- AgAlS2 (Pna21), -1.5% uniaxial strain along [001]: GGA-PBEsol hole mass (harmonic mean over directions) 0.815 m_e, energy relative to the unstrained cell 1.293 meV/atom, uniaxial stress, positive in tension -1.309 GPa